Computed values

Compound, Theory, Al-Cl distance in the transition state (breaking bond) [Å], Magnitude of the transition state's imaginary frequency (rigid slab) [cm-1], Net Bader charge on the adsorbate in the transition state [e], Zero-point correction to the forward barrier [eV]
the reaction AlH(CH3)Cl* → AlH(CH3)* + Cl* on Al/Cu-terminated η2-CuAl(001) (axes b < c < a), rev-vdW-DF2, 3.20, 50, -0.65, -0.03
Al(CH3)2Cl2* → Al(CH3)2Cl* + Cl* on Al/Cu-terminated θ-CuAl2(101), rev-vdW-DF2, 2.45, 70, -0.95, -0.01